Computed values

DFT (r2SCAN) gives an O atom (bonded to 2 Ga and 2 Zn; 3.09 Å from the defect) at interstitial H (charge +1; as a hydroxyl; nearest metals Ga at 2.4 Å, Zn at 2.5 Å, Ga at 2.5 Å, Ga at 2.6 Å and Zn at 3.3 Å) in amorphous gallium-zinc oxide (2:1 Ga:Zn) (remark: such values missed their lab check; a learned potential made the glass; the sign means little, as η is near 1) a quadrupole coupling C_Q of ¹⁷O of 3.22 MHz and a field-gradient asymmetry η of 0.99.
DFT (r2SCAN) predicts that an O atom (bonded to 1 In, 1 Ga and 1 Zn at 1.81 to 2.07 Å) in amorphous phase of In-Ga-Zn-O with 2:1:3 cation stoichiometry (no defects, quench #7) (remark: such values missed their lab check; a learned potential made the glass) has a quadrupole coupling C_Q of ¹⁷O of -3.93 MHz and a field-gradient asymmetry η of 0.41.